Relaxed structures from a DFT study of these cases:
- interstitial O in Al3Ta (I4/mmm)
- interstitial O next to a vacancy of Ta in Al3Ta (I4/mmm)
- interstitial O next to a vacancy of Al in Al3Ta (I4/mmm)

They can include metastable forms and reference structures, such as a clean host or a free molecule. Learned potentials proposed many of the starting structures, and made any amorphous part.

A periodic cell (Al192OTa64), relaxed in r2SCAN:
257
Lattice="0 0 -17.0105 15.3416 0 -8.5053 0 -15.3416 -8.5053" pbc="T T T"
Al 13.424 -15.332 -31.875
Al 11.503 -15.339 -29.762
Ta 13.424 -13.418 -29.767
Al 9.585 -15.339 -27.645
Al 13.424 -15.338 -27.648
Al 7.668 -13.422 -27.643
Al 11.503 -13.421 -27.645
Al 9.587 -11.503 -27.643
Al 13.424 -11.503 -27.643
Al 11.507 -9.585 -27.641
Al 13.424 -7.661 -27.631
Ta 0.006 -15.335 -25.506
Ta 3.839 -15.339 -25.512
Ta 11.496 -15.331 -25.542
Al 1.922 -13.419 -25.511
Al 5.754 -13.423 -25.514
Al 9.585 -13.42 -25.522
Al 13.424 -13.423 -25.524
Ta 3.837 -11.504 -25.514
Ta 7.669 -11.505 -25.516
Ta 11.506 -11.505 -25.517
Al 9.587 -9.59 -25.514
Al 13.424 -9.59 -25.514
Ta 7.669 -7.673 -25.514
Ta 11.503 -7.675 -25.512
Al 9.584 -5.758 -25.511
Al 13.424 -5.765 -25.482
Ta 11.5 -3.842 -25.506
Al 13.424 -1.918 -25.413
Al 1.927 -15.339 -23.381
Al 0.002 -13.415 -23.381
Al 3.839 -13.421 -23.387
Al 7.672 -13.424 -23.39
Al 11.505 -13.423 -23.399
Al 1.92 -11.502 -23.387
Al 5.754 -11.505 -23.389
Al 9.588 -11.507 -23.39
Al 13.424 -11.513 -23.39
Al 3.836 -9.587 -23.389
Al 7.67 -9.59 -23.389
Al 11.505 -9.592 -23.389
Al 5.752 -7.672 -23.389
Al 9.586 -7.675 -23.387
Al 13.424 -7.679 -23.383
Al 7.667 -5.756 -23.387
Al 11.504 -5.762 -23.381
Al 9.58 -3.838 -23.381
Al 13.424 -3.845 -23.369
Al 11.497 -1.918 -23.369
Al 0.003 -15.339 -21.256
Al 11.503 -15.339 -21.3
Ta 1.921 -13.421 -21.265
Ta 5.757 -13.424 -21.262
Ta 9.589 -13.424 -21.262
Al 0.001 -11.501 -21.259
Al 3.837 -11.505 -21.263
Al 7.671 -11.506 -21.262
Al 11.509 -11.513 -21.262
Al 15.339 -11.513 -21.262
Ta 1.917 -9.585 -21.262
Ta 5.753 -9.589 -21.262
Ta 9.589 -9.592 -21.262
Ta 13.424 -9.597 -21.261
Al 3.835 -7.671 -21.262
Al 7.669 -7.672 -21.263
Al 11.506 -7.676 -21.259
Ta 5.75 -5.753 -21.262
Ta 9.585 -5.756 -21.265
Ta 13.424 -5.759 -21.262
Al 7.665 -3.836 -21.259
Al 11.503 -3.838 -21.256
Ta 9.583 -1.918 -21.262
Ta 13.424 -1.918 -21.263
Ta 13.424 -13.445 -21.25
Al 1.921 -15.339 -19.14
Al 9.588 -15.332 -19.135
Al 13.424 -15.292 -19.068
Al 0.003 -13.421 -19.14
Al 3.838 -13.422 -19.138
Al 7.669 -13.422 -19.135
Al 11.496 -13.424 -19.135
Al 1.919 -11.503 -19.138
Al 5.754 -11.505 -19.137
Al 9.587 -11.505 -19.135
Al 13.424 -11.516 -19.126
Al -0.001 -9.585 -19.136
Al 3.836 -9.588 -19.137
Al 7.67 -9.589 -19.137
Al 11.507 -9.592 -19.136
Al 1.919 -7.672 -19.135
Al 5.753 -7.672 -19.137
Al 9.587 -7.674 -19.138
Al 13.424 -7.674 -19.138
Al 0.01 -5.753 -19.135
Al 3.837 -5.755 -19.135
Al 7.668 -5.755 -19.138
Al 11.503 -5.756 -19.14
Al 1.918 -3.845 -19.135
Al 5.749 -3.834 -19.136
Al 9.585 -3.838 -19.14
Al 13.424 -3.839 -19.142
Al 3.826 -1.918 -19.126
Al 7.667 -1.918 -19.138
Al 11.503 -1.918 -19.142
Al 5.749 -0.001 -19.136
Ta 0.011 -15.331 -17.036
Ta 7.667 -15.339 -17.006
Ta 11.5 -15.335 -17.001
Al 1.922 -13.42 -17.017
Al 5.752 -13.423 -17.009
Al 9.584 -13.419 -17.005
Al 13.424 -13.412 -16.977
Ta 0 -11.505 -17.011
Ta 3.837 -11.505 -17.011
Ta 7.669 -11.504 -17.009
Ta 11.503 -11.503 -17.006
Al 1.919 -9.59 -17.009
Al 5.753 -9.589 -17.009
Al 9.587 -9.587 -17.009
Al 13.424 -9.587 -17.008
Ta 0.003 -7.675 -17.006
Ta 3.837 -7.673 -17.009
Ta 7.669 -7.672 -17.011
Ta 11.506 -7.672 -17.011
Al 1.922 -5.758 -17.005
Al 5.754 -5.755 -17.009
Al 9.585 -5.757 -17.017
Al 13.424 -5.754 -17.019
Ta 0.006 -3.842 -17.001
Ta 3.839 -3.838 -17.006
Ta 7.67 -3.836 -17.011
Ta 11.496 -3.846 -17.036
Al 1.93 -1.918 -16.977
Al 5.754 -1.918 -17.008
Al 9.587 -1.918 -17.019
Al 13.424 -1.918 -17.02
Ta 7.67 0 -17.011
Al 9.58 -15.339 -14.876
Al 0.001 -13.423 -14.894
Al 3.834 -13.424 -14.885
Al 7.667 -13.421 -14.882
Al 11.504 -13.415 -14.876
Al 1.918 -11.507 -14.885
Al 5.752 -11.505 -14.883
Al 9.586 -11.502 -14.882
Al 13.424 -11.498 -14.878
Al 0.001 -9.592 -14.883
Al 3.836 -9.59 -14.883
Al 7.67 -9.587 -14.883
Al 11.505 -9.585 -14.883
Al 1.92 -7.675 -14.882
Al 5.754 -7.672 -14.883
Al 9.588 -7.67 -14.885
Al 13.424 -7.665 -14.885
Al 0.002 -5.762 -14.876
Al 3.839 -5.756 -14.882
Al 7.672 -5.753 -14.885
Al 11.505 -5.754 -14.894
Al 1.927 -3.838 -14.876
Al 5.757 -3.837 -14.883
Al 9.588 -3.837 -14.894
Al 13.424 -3.835 -14.929
Al 0.009 -1.918 -14.864
Al 3.843 -1.918 -14.878
Al 7.677 -1.918 -14.885
Al 11.506 -1.918 -14.929
Al 5.757 0.001 -14.883
Al 9.588 0.001 -14.894
Al 13.424 0 -14.929
Ta 13.424 -1.918 -12.973
Al 0.003 -15.339 -12.794
Ta 1.918 -13.424 -12.757
Ta 5.75 -13.424 -12.757
Ta 9.585 -13.421 -12.76
Al 3.835 -11.506 -12.757
Al 7.669 -11.505 -12.758
Al 11.506 -11.501 -12.754
Ta 1.917 -9.592 -12.757
Ta 5.753 -9.589 -12.757
Ta 9.589 -9.585 -12.757
Ta 13.424 -9.58 -12.756
Al 0.001 -7.676 -12.754
Al 3.837 -7.672 -12.758
Al 7.671 -7.671 -12.757
Al 11.509 -7.664 -12.757
Al 15.339 -7.664 -12.757
Ta 1.921 -5.756 -12.76
Ta 5.757 -5.753 -12.757
Ta 9.589 -5.753 -12.757
Al 0.003 -3.838 -12.751
Al 3.841 -3.836 -12.754
Al 7.678 -3.833 -12.757
Al 11.503 -3.838 -12.794
Ta 1.924 -1.918 -12.757
Ta 5.762 -1.918 -12.756
Al 3.841 0.001 -12.754
Al 7.678 -0.002 -12.757
Ta 13.424 -5.732 -12.745
Ta 9.609 -1.918 -12.745
O 13.424 -1.918 -10.84
Al 1.918 -15.332 -10.629
Al 0.01 -13.424 -10.629
Al 3.837 -13.422 -10.63
Al 1.919 -11.505 -10.63
Al 5.753 -11.505 -10.631
Al -0.001 -9.592 -10.631
Al 3.836 -9.589 -10.631
Al 7.67 -9.588 -10.631
Al 1.919 -7.674 -10.633
Al 5.754 -7.672 -10.631
Al 9.587 -7.672 -10.63
Al 0.003 -5.756 -10.635
Al 3.838 -5.755 -10.633
Al 7.669 -5.755 -10.63
Al 11.496 -5.753 -10.629
Al 13.424 -3.885 -10.563
Al 1.921 -3.838 -10.635
Al 5.757 -3.834 -10.631
Al 9.588 -3.845 -10.629
Al 0.003 -1.918 -10.637
Al 3.839 -1.918 -10.633
Al 7.68 -1.918 -10.621
Al 11.456 -1.918 -10.563
Al 5.757 -0.001 -10.631
Ta 0.003 -11.503 -8.501
Al 1.919 -9.587 -8.504
Al 5.753 -9.589 -8.504
Ta 0 -7.672 -8.506
Ta 3.837 -7.672 -8.505
Al 1.922 -5.757 -8.511
Al 5.752 -5.755 -8.504
Ta 0.011 -3.846 -8.531
Ta 3.836 -3.836 -8.506
Ta 7.667 -3.838 -8.501
Al 1.919 -1.918 -8.514
Al 5.752 -1.918 -8.503
Al 9.576 -1.918 -8.472
Ta 3.836 0 -8.506
Al 0.001 -9.585 -6.378
Al 1.918 -7.67 -6.379
Al 0.001 -5.754 -6.389
Al 3.834 -5.753 -6.379
Al 1.919 -3.837 -6.389
Al 5.749 -3.837 -6.378
Al 0 -1.918 -6.424
Al 3.829 -1.918 -6.379
Al 7.663 -1.918 -6.373
Al 1.919 0.001 -6.389
Al 5.749 0.001 -6.378
Ta 1.918 -5.753 -4.252
Al 0.003 -3.838 -4.289
Al 3.828 -3.833 -4.252
Ta 5.744 -1.918 -4.25
Al 3.828 -0.002 -4.252
Ta 1.897 -1.918 -4.239
Al 7.665 0.001 -4.249
Al 0.05 -1.918 -2.058

A periodic cell (Al192OTa64), relaxed in r2SCAN:
257
Lattice="0 0 -17.0105 15.3416 0 -8.5053 0 -15.3416 -8.5053" pbc="T T T"
Al 13.425 -15.329 -31.901
Ta 13.423 -13.421 -29.764
Al 7.671 -13.423 -27.641
Al 11.505 -13.425 -27.642
Al 9.588 -11.506 -27.642
Al 13.423 -11.507 -27.642
Al 11.506 -9.589 -27.642
Al 13.423 -7.675 -27.645
Ta 3.848 -15.334 -25.506
Al 1.973 -13.368 -25.505
Al 5.76 -13.42 -25.514
Al 9.588 -13.422 -25.519
Al 13.423 -13.426 -25.515
Ta 3.854 -11.488 -25.512
Ta 7.672 -11.502 -25.516
Ta 11.507 -11.506 -25.515
Ta 15.339 -11.509 -25.513
Al 9.59 -9.588 -25.517
Al 13.424 -9.588 -25.516
Ta 11.506 -7.673 -25.516
Al 13.422 -5.759 -25.519
Al 13.439 -1.903 -25.508
Ta 0.104 -15.237 -25.446
Al 0.001 -13.396 -23.366
Al 3.851 -13.412 -23.377
Al 7.671 -13.421 -23.389
Al 11.501 -13.423 -23.395
Al 1.93 -11.49 -23.377
Al 5.759 -11.498 -23.386
Al 9.586 -11.504 -23.392
Al 13.422 -11.506 -23.388
Al 3.843 -9.582 -23.386
Al 7.675 -9.584 -23.39
Al 11.506 -9.587 -23.39
Al 5.758 -7.667 -23.39
Al 9.591 -7.668 -23.391
Al 13.424 -7.673 -23.389
Al 7.674 -5.751 -23.391
Al 11.509 -5.752 -23.391
Al 9.589 -3.833 -23.391
Al 13.431 -3.841 -23.394
Al 11.501 -1.911 -23.394
Al 0.002 -15.34 -21.264
Al 3.84 -15.34 -21.258
Ta 1.923 -13.419 -21.253
Ta 5.755 -13.421 -21.26
Ta 9.578 -13.416 -21.271
Ta 13.419 -13.427 -21.252
Al 0.002 -11.501 -21.258
Al 3.841 -11.501 -21.255
Al 7.668 -11.501 -21.267
Al 11.501 -11.502 -21.266
Ta 1.921 -9.587 -21.26
Ta 5.757 -9.585 -21.261
Ta 9.586 -9.585 -21.265
Ta 13.424 -9.59 -21.262
Al 0.001 -7.676 -21.263
Al 3.84 -7.674 -21.267
Al 7.673 -7.669 -21.266
Al 11.506 -7.671 -21.262
Ta 1.926 -5.764 -21.271
Ta 5.756 -5.755 -21.265
Ta 9.589 -5.752 -21.266
Ta 13.422 -5.757 -21.26
Al 3.839 -3.841 -21.266
Al 7.67 -3.836 -21.262
Al 11.507 -3.835 -21.272
Ta 9.584 -1.92 -21.26
Ta 13.426 -1.916 -21.275
Al 11.504 0.001 -21.272
Al 13.245 -15.257 -19.216
Al 9.582 -15.339 -19.145
Al 0 -13.425 -19.133
Al 3.836 -13.423 -19.134
Al 7.667 -13.422 -19.137
Al 11.453 -13.376 -19.131
Al 1.918 -11.506 -19.134
Al 5.753 -11.505 -19.134
Al 9.57 -11.488 -19.139
Al 13.421 -11.499 -19.132
Al -0.001 -9.589 -19.135
Al 3.837 -9.588 -19.134
Al 7.666 -9.583 -19.137
Al 11.504 -9.587 -19.137
Al 1.92 -7.675 -19.137
Al 5.758 -7.675 -19.137
Al 9.588 -7.67 -19.138
Al 13.423 -7.671 -19.138
Al 0.002 -5.76 -19.145
Al 3.853 -5.772 -19.139
Al 7.671 -5.754 -19.138
Al 11.506 -5.753 -19.14
Al 1.966 -3.889 -19.131
Al 5.755 -3.838 -19.137
Al 9.588 -3.836 -19.14
Al 13.423 -3.836 -19.143
Al 3.843 -1.92 -19.132
Al 7.671 -1.919 -19.138
Al 11.505 -1.918 -19.143
Al 5.755 0.001 -19.132
Al 9.588 0 -19.138
Al 13.423 -0.001 -19.141
Ta 11.445 -15.306 -16.992
Al 1.918 -13.424 -17.009
Al 5.75 -13.425 -17.007
Al 9.568 -13.411 -16.995
Al 13.413 -13.422 -17.043
Ta 3.836 -11.505 -17.009
Ta 7.664 -11.501 -17.009
Ta 11.496 -11.498 -17.008
Al 1.917 -9.592 -17.007
Al 5.752 -9.589 -17.008
Al 9.584 -9.585 -17.008
Al 13.423 -9.586 -17.01
Ta 0.001 -7.678 -17.01
Ta 3.84 -7.678 -17.009
Ta 7.67 -7.672 -17.012
Ta 11.503 -7.672 -17.013
Al 1.93 -5.774 -16.995
Al 5.756 -5.758 -17.008
Al 9.586 -5.756 -17.016
Al 13.422 -5.756 -17.014
Ta 0.036 -3.897 -16.992
Ta 3.844 -3.845 -17.008
Ta 7.669 -3.838 -17.013
Ta 11.501 -3.841 -17.021
Al 1.92 -1.928 -17.043
Al 5.755 -1.919 -17.01
Al 9.586 -1.92 -17.014
Al 13.422 -1.92 -17.021
Ta 7.671 0.001 -17.012
Ta 11.503 0 -17.017
Al 9.58 -15.34 -14.879
Al 0 -13.426 -14.887
Al 3.833 -13.425 -14.882
Al 7.665 -13.423 -14.88
Al 11.504 -13.414 -14.882
Al 1.917 -11.508 -14.882
Al 5.751 -11.506 -14.883
Al 9.583 -11.502 -14.88
Al 13.422 -11.502 -14.884
Al -0.001 -9.59 -14.882
Al 3.836 -9.591 -14.883
Al 7.668 -9.589 -14.883
Al 11.503 -9.589 -14.884
Al 1.918 -7.677 -14.88
Al 5.753 -7.674 -14.883
Al 9.585 -7.673 -14.886
Al 13.421 -7.674 -14.887
Al 0.002 -5.762 -14.879
Al 3.84 -5.759 -14.88
Al 7.669 -5.757 -14.886
Al 11.501 -5.76 -14.893
Al 15.338 -5.763 -14.895
Al 1.928 -3.838 -14.882
Al 5.753 -3.838 -14.884
Al 9.581 -3.841 -14.893
Al 13.412 -3.841 -14.898
Al 0.013 -1.916 -14.891
Al 3.84 -1.92 -14.884
Al 7.668 -1.921 -14.887
Al 11.501 -1.929 -14.898
Al 15.338 -1.919 -14.895
Al 1.946 0.001 -14.861
Al 5.754 0 -14.882
Al 9.578 -0.004 -14.895
Al 13.423 -0.004 -14.895
Ta 1.923 -13.419 -12.769
Ta 5.753 -13.423 -12.756
Ta 9.586 -13.421 -12.755
Al 3.836 -11.506 -12.762
Al 7.669 -11.505 -12.757
Al 11.505 -11.505 -12.758
Ta 1.919 -9.588 -12.756
Ta 5.754 -9.588 -12.757
Ta 9.586 -9.589 -12.757
Ta 13.423 -9.59 -12.757
Al 0 -7.672 -12.756
Al 3.837 -7.672 -12.757
Al 7.668 -7.673 -12.758
Al 11.501 -7.677 -12.76
Ta 1.92 -5.756 -12.755
Ta 5.753 -5.756 -12.757
Ta 9.58 -5.761 -12.761
Ta 13.416 -5.771 -12.77
Al 11.487 -3.854 -12.776
Al 15.332 -3.86 -12.809
Al 0.001 -3.837 -12.766
Al 3.837 -3.836 -12.758
Al 7.665 -3.84 -12.76
Ta 13.389 -1.953 -12.824
Ta 1.921 -1.918 -12.753
Ta 5.752 -1.919 -12.757
Ta 9.57 -1.925 -12.77
Al 7.666 0.001 -12.758
Al 11.482 -0.01 -12.809
Al 15.333 -0.008 -12.77
Al 3.836 -15.339 -12.748
Al 0.002 -11.505 -12.748
Al 13.407 -3.857 -10.654
Al 11.485 -1.934 -10.654
Al 1.937 -15.322 -10.623
Al 0.019 -13.405 -10.623
Al 3.846 -13.416 -10.632
Al 1.926 -11.496 -10.632
Al 5.758 -11.5 -10.632
Al 0.001 -9.586 -10.627
Al 3.841 -9.584 -10.632
Al 7.673 -9.587 -10.631
Al 1.919 -7.67 -10.631
Al 5.755 -7.669 -10.631
Al 9.587 -7.672 -10.632
Al 0 -5.753 -10.633
Al 3.836 -5.753 -10.632
Al 7.67 -5.755 -10.632
Al 11.503 -5.76 -10.636
Al 1.917 -3.837 -10.631
Al 5.752 -3.836 -10.632
Al 9.582 -3.838 -10.636
Al -0.001 -1.918 -10.636
Al 3.835 -1.919 -10.631
Al 7.667 -1.919 -10.634
Al 1.917 0 -10.628
Al 5.753 -0.001 -10.63
O 14.336 -1.006 -9.828
Ta 0.008 -11.494 -8.496
Al 1.922 -9.582 -8.504
Al 5.762 -9.579 -8.504
Ta 0.001 -7.671 -8.506
Ta 3.839 -7.669 -8.505
Ta 7.675 -7.667 -8.505
Al 1.919 -5.754 -8.509
Al 5.754 -5.752 -8.506
Al 9.594 -5.748 -8.507
Ta 0 -3.839 -8.511
Ta 3.835 -3.834 -8.505
Ta 7.669 -3.836 -8.506
Ta 11.513 -3.829 -8.512
Al 1.916 -1.919 -8.505
Al 5.753 -1.918 -8.506
Al 9.582 -1.92 -8.508
Ta 0.001 0.001 -8.51
Ta 3.833 -0.003 -8.503
Ta 7.663 0.001 -8.505
Al 0 -9.587 -6.377
Al 1.921 -7.671 -6.379
Al 3.838 -5.755 -6.381
Al 1.918 -3.841 -6.385
Al 5.755 -3.836 -6.379
Al 3.835 -1.919 -6.377
Al 7.669 -1.918 -6.378
Al 1.916 0 -6.381
Al 5.751 -0.001 -6.377
Ta 5.752 -1.918 -4.252
Al 7.67 0 -4.251
Ta 1.915 -1.923 -4.241
Al 0.085 -2.097 -2.206

A periodic cell (Al192OTa63), relaxed in r2SCAN:
256
Lattice="0 0 -17.0105 15.3416 0 -8.5053 0 -15.3416 -8.5053" pbc="T T T"
Ta 9.587 -13.424 -29.765
Ta 13.428 -13.428 -29.776
Ta 13.424 -9.587 -29.765
Al 7.666 -13.425 -27.642
Al 11.503 -13.425 -27.642
Al 9.587 -11.507 -27.641
Al 13.425 -11.503 -27.642
Al 11.507 -9.587 -27.641
Al 13.425 -7.666 -27.642
Al 1.87 -13.472 -25.477
Al 5.747 -13.422 -25.517
Al 9.584 -13.425 -25.516
Al 13.423 -13.423 -25.519
Ta 3.834 -11.508 -25.514
Ta 7.669 -11.507 -25.515
Ta 11.508 -11.508 -25.514
Al 9.589 -9.589 -25.516
Al 13.425 -9.584 -25.516
Ta 11.507 -7.669 -25.515
Al 13.422 -5.747 -25.517
Ta 11.508 -3.834 -25.514
Al 13.472 -1.87 -25.477
Al 0 -13.403 -23.381
Al 3.84 -13.414 -23.393
Al 7.668 -13.423 -23.389
Al 11.502 -13.425 -23.39
Al 1.928 -11.502 -23.393
Al 5.755 -11.505 -23.388
Al 9.588 -11.506 -23.389
Al 13.425 -11.502 -23.39
Al 3.837 -9.587 -23.388
Al 7.671 -9.588 -23.389
Al 11.506 -9.588 -23.389
Al 5.754 -7.671 -23.389
Al 9.588 -7.671 -23.389
Al 13.423 -7.668 -23.389
Al 7.671 -5.754 -23.389
Al 11.505 -5.755 -23.388
Al 9.587 -3.837 -23.388
Al 13.414 -3.84 -23.393
Al 11.502 -1.928 -23.393
Al 13.403 0 -23.381
Ta 1.913 -13.428 -21.271
Ta 5.755 -13.424 -21.26
Ta 9.588 -13.423 -21.267
Ta 13.429 -13.429 -21.254
Al 0 -11.504 -21.273
Al 3.834 -11.507 -21.264
Al 7.671 -11.505 -21.262
Al 11.507 -11.507 -21.256
Ta 1.918 -9.587 -21.26
Ta 5.753 -9.589 -21.261
Ta 9.589 -9.589 -21.264
Ta 13.423 -9.588 -21.267
Al 3.837 -7.671 -21.262
Al 7.671 -7.671 -21.262
Al 11.505 -7.671 -21.262
Ta 5.753 -5.753 -21.264
Ta 9.589 -5.753 -21.261
Ta 13.424 -5.755 -21.26
Al 3.834 -3.834 -21.256
Al 7.671 -3.837 -21.262
Al 11.507 -3.834 -21.264
Ta 9.587 -1.918 -21.26
Ta 13.428 -1.913 -21.271
Al 11.504 0 -21.273
Al 0 -13.427 -19.139
Al 3.838 -13.425 -19.137
Al 7.676 -13.425 -19.137
Al 11.521 -13.421 -19.126
Al 1.916 -11.503 -19.137
Al 5.754 -11.507 -19.136
Al 9.59 -11.509 -19.138
Al 13.421 -11.521 -19.126
Al 0 -9.584 -19.137
Al 3.835 -9.587 -19.136
Al 7.672 -9.589 -19.136
Al 11.509 -9.59 -19.138
Al 1.917 -7.666 -19.137
Al 5.753 -7.67 -19.136
Al 9.589 -7.672 -19.136
Al 13.425 -7.676 -19.137
Al 3.833 -5.751 -19.138
Al 7.67 -5.753 -19.136
Al 11.507 -5.754 -19.136
Al 0 -5.739 -19.146
Al 1.921 -3.821 -19.126
Al 5.751 -3.833 -19.138
Al 9.587 -3.835 -19.136
Al 13.425 -3.838 -19.137
Al 3.821 -1.921 -19.126
Al 7.666 -1.917 -19.137
Al 11.503 -1.916 -19.137
Al 5.739 0 -19.146
Al 9.584 0 -19.137
Al 13.427 0 -19.139
Al 13.472 -13.472 -16.971
Al 1.918 -13.423 -17.014
Al 5.758 -13.425 -17.01
Al 9.595 -13.422 -17.012
Ta 0 -11.505 -17.013
Ta 3.833 -11.508 -17.009
Ta 7.672 -11.507 -17.01
Ta 11.508 -11.508 -17.008
Al 1.917 -9.584 -17.01
Al 5.753 -9.589 -17.01
Al 9.59 -9.59 -17.012
Al 13.422 -9.595 -17.012
Ta 0 -7.656 -17.012
Ta 3.834 -7.669 -17.01
Ta 7.671 -7.671 -17.01
Ta 11.507 -7.672 -17.01
Al 5.751 -5.751 -17.012
Al 9.589 -5.753 -17.01
Al 13.425 -5.758 -17.01
Al 1.92 -5.747 -17.012
Ta 0 -3.809 -17.014
Ta 3.834 -3.834 -17.008
Ta 7.669 -3.834 -17.01
Ta 11.508 -3.833 -17.009
Al 1.87 -1.87 -16.971
Al 5.747 -1.92 -17.012
Al 9.584 -1.917 -17.01
Al 13.423 -1.918 -17.014
Ta 3.809 0 -17.014
Ta 7.656 0 -17.012
Ta 11.505 0 -17.013
Al 0 -13.417 -14.894
Al 3.84 -13.425 -14.885
Al 7.674 -13.423 -14.884
Al 11.502 -13.414 -14.888
Al 1.917 -11.502 -14.885
Al 5.754 -11.506 -14.884
Al 9.587 -11.505 -14.883
Al 13.414 -11.502 -14.888
Al 0 -9.584 -14.885
Al 3.836 -9.588 -14.884
Al 7.671 -9.588 -14.884
Al 11.505 -9.587 -14.883
Al 1.918 -7.668 -14.884
Al 5.754 -7.671 -14.884
Al 9.588 -7.671 -14.884
Al 13.423 -7.674 -14.884
Al 3.837 -5.755 -14.883
Al 7.671 -5.754 -14.884
Al 11.506 -5.754 -14.884
Al 0 -5.746 -14.88
Al 1.928 -3.84 -14.888
Al 5.755 -3.837 -14.883
Al 9.588 -3.836 -14.884
Al 13.425 -3.84 -14.885
Al 0 -1.939 -14.875
Al 3.84 -1.928 -14.888
Al 7.668 -1.918 -14.884
Al 11.502 -1.917 -14.885
Al 1.939 0 -14.875
Al 5.746 0 -14.88
Al 9.584 0 -14.885
Al 13.417 0 -14.894
Ta 5.754 -13.423 -12.761
Al 0 -11.504 -12.751
Al 3.834 -11.507 -12.75
Al 7.671 -11.505 -12.757
Al 11.507 -11.507 -12.759
Ta 1.919 -9.588 -12.761
Ta 5.753 -9.589 -12.759
Ta 9.589 -9.589 -12.756
Al 0 -7.671 -12.758
Al 3.837 -7.671 -12.757
Al 7.671 -7.671 -12.757
Al 11.505 -7.671 -12.757
Ta 1.918 -5.755 -12.755
Ta 5.753 -5.753 -12.756
Ta 9.589 -5.753 -12.759
Ta 13.423 -5.754 -12.761
Al 0 -3.838 -12.767
Al 3.834 -3.834 -12.759
Al 7.671 -3.837 -12.757
Al 11.507 -3.834 -12.75
Ta 1.913 -1.913 -12.765
Ta 5.755 -1.918 -12.755
Ta 9.588 -1.919 -12.761
Al 0 0 -12.824
Al 3.838 0 -12.767
Al 7.671 0 -12.758
Al 11.504 0 -12.751
Ta 1.913 -13.429 -12.748
Ta 13.429 -1.913 -12.748
Al 0 -13.435 -10.638
Al 3.821 -13.421 -10.62
Al 1.921 -11.521 -10.62
Al 5.751 -11.509 -10.632
Al 0 -9.602 -10.64
Al 3.833 -9.59 -10.632
Al 7.67 -9.589 -10.631
Al 1.917 -7.676 -10.632
Al 5.753 -7.672 -10.631
Al 9.589 -7.67 -10.631
Al 0 -5.757 -10.632
Al 3.835 -5.754 -10.63
Al 7.672 -5.753 -10.631
Al 11.509 -5.751 -10.632
Al 1.916 -3.838 -10.631
Al 5.754 -3.835 -10.63
Al 9.59 -3.833 -10.632
Al 13.421 -3.821 -10.62
Al 0 -1.914 -10.634
Al 3.838 -1.916 -10.631
Al 7.676 -1.917 -10.632
Al 11.521 -1.921 -10.62
Al 1.914 0 -10.634
Al 5.757 0 -10.632
Al 9.602 0 -10.64
Al 13.435 0 -10.638
Ta 0 -11.533 -8.509
Al 1.92 -9.595 -8.507
Al 5.751 -9.59 -8.506
Ta 0 -7.686 -8.507
Ta 3.834 -7.672 -8.505
Ta 7.671 -7.671 -8.505
Al 1.917 -5.758 -8.505
Al 5.753 -5.753 -8.505
Al 9.59 -5.751 -8.506
Ta 0 -3.837 -8.508
Ta 3.833 -3.833 -8.504
Ta 7.672 -3.834 -8.505
Al 1.918 -1.918 -8.509
Al 5.758 -1.917 -8.505
Al 9.595 -1.92 -8.507
Ta 0 0 -8.514
Ta 3.837 0 -8.508
Ta 7.686 0 -8.507
Ta 11.533 0 -8.509
Al 0 -9.596 -6.375
Al 1.918 -7.674 -6.379
Al 0 -5.757 -6.38
Al 3.836 -5.754 -6.379
Al 1.917 -3.84 -6.38
Al 5.754 -3.836 -6.379
Al 0 -1.924 -6.389
Al 3.84 -1.917 -6.38
Al 7.674 -1.918 -6.379
Al 1.924 0 -6.389
Al 5.757 0 -6.38
Al 9.596 0 -6.375
Al 0 -7.671 -4.253
Ta 1.919 -5.754 -4.256
Ta 5.754 -1.919 -4.256
Al 0 0 -4.334
Al 7.671 0 -4.253
Al 0 -3.838 -4.246
Ta 1.913 -1.913 -4.243
Al 3.838 0 -4.246
Al 0 -1.907 -2.132
Al 1.907 0 -2.132
O 0 0 -1.586
